Calculated properties

formula & space group & method & V/N [Å^3/atom] \\
\hline
monoclinic BrClGa & C2/m & r2SCAN+rVV10 & 29 \\
Ni3Au2Ga2 & R-3m & r2SCAN & 14 \\